First-principles data

| compound | space group | case | method | remark | E_form [eV per atom] | measured |
|---|---|---|---|---|---|---|
| Hf3NiSi4 | Pm | - | revPBE | doubtful: it includes the strain energy of another functional's geometry | -0.52 | - |
| BiSbTe3 | Cm | - | r²SCAN+D3(BJ) | doubtful: it includes the strain energy of another functional's geometry | -0.13 | - |
| ordered HgSe₀.₅Te₀.₅ | P3m1 | - | PBE+rVV10L | - | -0.12 | - |
| ordered Mg₀.₅Zn₀.₅S₀.₇₅Se₀.₂₅ | P3m1 | - | MACE-MPA-0 (machine-learned potential) | - | -1.09 | - |
| 3C-SiC | - | - | WC | doubtful: it includes the strain energy of another functional's geometry | -0.28 | formation enthalpy -65.3 kJ/mol (cubic, beta, 298.15 K) |
| CsTaS₃ | P6₃mc | - | SevenNet-0 (machine-learned potential) | - | -1.15 | - |
| HfPdS₄ | P2/m | - | r2SCAN meta-GGA | doubtful: it includes the strain energy of another functional's geometry | -0.96 | - |
| PbO | - | 2D slab | DFT (PBE) | - | -1.10 | - |
| Cu₂CoAl | P3m1 | - | PET-OMat-S (machine-learned potential) | - | -0.03 | - |
| ordered CsCaCl₁.₅Br₁.₅ | Pmm2 | - | DFT (PBEsol) | - | -2.23 | - |
| Ta₂ZnPb | Pmmm | - | SCAN | doubtful: it includes the strain energy of another functional's geometry | 0.42 | - |
| cubic double perovskite Ba₂CaMoO₆ | - | - | DFT (PBE) | - | -2.70 | - |
| Fe2Co3MnNi2 | Pmmm | - | DFT-LDA | doubtful: it includes the strain energy of another functional's geometry | 0.07 | - |
| Nb8Ni2AlSi | P422 | - | DFT (PBE) | doubtful: it includes the strain energy of another functional's geometry | -0.25 | - |
| ordered PbHf₀.₅Ti₀.₅O₃ | P4/mmm | - | DFT (PBEsol) | - | -2.52 | - |
| Nb3Ta3Al2 | Pmm2 | - | DFT (PBEsol) | - | -0.15 | - |
| YAl2GaO6 | R3 | - | SevenNet-l3i5 (machine-learned potential) | - | -2.78 | - |
| GaNbS2Se2 | P3m1 | - | PBE+D3(BJ) | - | -0.58 | - |
| Sr₂RhO₂S₂ | Imm2 | - | DFT (PBE) | - | -1.46 | - |
| Ca₅Fe₂Ge₂ | Pbam | - | DFT (PBE) | - | -0.15 | - |
| CdZnGe2O4 | Cm | - | DFT (PBE) | doubtful: it includes the strain energy of another functional's geometry | -1.07 | - |
| W3TaSi5 | Cm | - | r2SCAN meta-GGA | - | -0.22 | - |
| baddeleyite-type NbNO | P2₁/c | - | rSCAN | doubtful: it includes the strain energy of another functional's geometry | -2.05 | - |
| Hf₄Tl₃ | P6/mmm | - | r2SCAN meta-GGA | doubtful: it includes the strain energy of another functional's geometry | 0.13 | - |